Computed values

SevenNet-l3i5 (machine-learned potential) predicts that cubic KRbNaInF6 [F-43m] has an E_form of -2.80 eV/atom.
hybrid DFT (HSE06) gives trigonal PtTi2S3Se3 [P3m1] (remark: doubtful: it includes the strain energy of another functional's geometry) an E_form of -1.05 eV/atom.
TPSS predicts that Pb2Se3S [Fmm2] has an E_form of -0.37 eV/atom.
optB88-vdW gives rhombohedral RbBiS2 [R3m] an E_form of -1.05 eV/atom.
DFT (r2SCAN) predicts that orthorhombic ordered AlAs0.5Sb0.5 [C222] has an E_form of -0.43 eV/atom.
r²SCAN+D3(BJ) predicts that orthorhombic Al3BP3Sb [Pmm2] has an E_form of -0.29 eV/atom.
SCAN predicts that Ba2AuAs [R3m] (remark: doubtful: it includes the strain energy of another functional's geometry) has an E_form of -1.06 eV/atom.
r²SCAN+D3(BJ) gives monoclinic ordered Si0.75Ge0.25S [Cm] an E_form of -0.49 eV/atom.
DFT (r2SCAN) predicts that monoclinic ordered Ta0.25Nb0.75PO [Cm] has an E_form of -1.32 eV/atom.
hybrid DFT (HSE06) predicts that rhombohedral ordered Mg0.75Cd0.25S [R-3m] (remark: doubtful: it includes the strain energy of another functional's geometry) has an E_form of -1.31 eV/atom.
TPSS predicts that orthorhombic TiNbSi2 [Pmc2_1] has an E_form of -0.73 eV/atom.
PBEsol+D3(BJ)-ATM predicts that CdBe3S3Se [Pmm2] has an E_form of -0.90 eV/atom.